[r2SCANh] CrCd8Ge7P16 (space group I-4): net magnetic moment μ = 0.06 Bohr magnetons per atom
[r2SCAN+U] VCa2O4 (space group I4/mmm): mean atomic volume = 12.1 Å^3/atom
[r2SCAN+rVV10] InAgSeS (space group I2_12_12_1): net magnetic moment μ = 0.00 Bohr magnetons per atom
[r2SCAN+rVV10] ReLi2Br6(11-2) surface (space group C2/m): E_surf = 0.20 J m⁻²
[DFT-r2SCAN] Eu4Bi2O (space group I4/mmm): density ρ = 8.35 g/cc, decomposition energy ΔEd (compound minus competing phases) = -37 meV atom⁻¹, cohesive energy = 3.99 eV atom⁻¹, D(EF) = 0.07 per eV per atom
[DFT-r2SCAN] KGeO5As (space group Cmce): formation energy per atom = -1.70 eV atom⁻¹
[DFT-r2SCAN] Ba2Fe2OS2F2 (space group I4/mmm), neutral Fe vacancy, Fe-rich: formation energy = 0.40 eV
[QSGW with the vertex] GaMg2CuSe4 (space group I-42m): vertex-corrected QSGW direct band gap = 2.70 eV